Computed values

[r2SCAN] monoclinic ScCu₉In₂ (C2/m), V_In (q = 0), 36-atom supercell: DOS within ~0.4 eV of EF = 0.443 states/eV per atom
[PBEsol] trigonal TaNb₆MoC₄ (P3m1): DOS within ~0.4 eV of EF = 0.463 states/eV per atom
[r2SCAN+rVV10+SOC] Ta3Sn (Pm-3n), Li substituting for Sn, 1 in 8: DOS within ~0.4 eV of EF = 1.019 states/eV per atom
[r2SCAN+D3(BJ)-ATM] rhombohedral Y₈C₃NSe₄ (R3̄m), P_Se (site 1 of 2), 1 of 8 replaced: DOS within ~0.4 eV of EF = 0.105 states/eV per atom
[r2SCAN] tetragonal TiPd₆In (P4/mmm), Ti_Pd (q = 0) (next to 8 Pd and 4 Ti), 32-atom supercell: DOS within ~0.4 eV of EF = 0.435 states/eV per atom
[LDA] IrCuB (Fdd2): DOS within ~0.4 eV of EF = 0.230 states/eV per atom
[r2SCAN+rVV10] tetragonal Sr₄SbP₂ (I4̄2d), As_Sb, 1 of 4 replaced: DOS within ~0.4 eV of EF = 0.763 states/eV per atom
[r2SCAN] monoclinic Ca₂FeIrO₆ (C2/m) (remark: not the ground state; doubtful): DOS within ~0.4 eV of EF = 0.271 states/eV per atom, spin polarisation near the Fermi level = -61.65 %